First-principles data

Fe₂CoB₂ (space group #71) was studied in DFT-r2SCAN, where its avg. Bader vol. (Fe) equals 9.2 Å^3, its avg. Bader vol. (Co) equals 9.8 Å^3 and its avg. Bader vol. (B) equals 7.7 Å^3.
Within DFT-r2SCAN, HfTiFeCo (space group F-43m) is found to have a Hf 5d contribution to N(EF) in states per eV per Hf atom of 0.32, a Ti 3d contribution to N(EF) in states per eV per Ti atom of 0.37, a Fe 3d contribution to N(EF) in states per eV per Fe atom of 0.28 and a Co 3d contribution to N(EF) in states per eV per Co atom of 0.18.
Sb-121 Moessbauer spectrometry of Ce₂PuSb₂N₂ (space group #12) was studied in DFT-r2SCAN, where its isomer shift at Sb nuclei (InSb standard) equals 0.28 mm/s, its quadrupolar coupling constant at the Sb nucleus equals -10.93 mm/s, its EFG tensor eigenvalue Vzz for Sb equals 24.9 ×10²¹ V/m² and its EFG asymmetry parameter η at the Sb site equals 0.07.
Within DFT-r2SCAN, Zr₁₂CuIn₃ (space group #123) is found to have a single-crystal elastic constant C11 of 141 GPa, a single-crystal elastic constant C12 of 79.8 GPa, a single-crystal elastic constant C13 of 78.4 GPa, a single-crystal elastic constant C33 of 141 GPa, a single-crystal elastic constant C44 of 57.1 GPa and a single-crystal elastic constant C66 of 61.3 GPa.
Within r2SCAN+rVV10, C₁₈H₂₄CuN₁₂O₁₀V₂ (space group #2) is found to have an avg. Bader vol. (Cu) of 9.5 Å^3, an avg. Bader vol. (V) of 7.1 Å^3, an avg. Bader vol. (C) of 10.6 Å^3, an avg. Bader vol. (O) of 14.4 Å^3, an avg. Bader vol. (N) of 13.6 Å^3 and an avg. Bader vol. (H) of 5.1 Å^3.
Within r2SCAN+rVV10, Ba₂SrPbSe₄ (space group #10) is found to have an energy above hull (E_hull) of 18 meV/atom, a cohesion energy of 4.48 eV atom⁻¹, a mass per unit volume of 5.60 g/cm³ and a SOC-corrected formation energy of -1.916 eV atom⁻¹.
Within DFT-r2SCAN, Ni₅Rh₆Ir (space group #65) is found to have a Ni 3d contribution to N(EF) in states per eV per Ni atom of 0.95, a Rh 4d contribution to N(EF) in states per eV per Rh atom of 1.10 and an Ir 5d contribution to N(EF) in states per eV per Ir atom of 1.04.
Within r2SCAN+rVV10, Ba₃PbCl₈ (space group #139) is found to have a me* of 1.10 mₑ.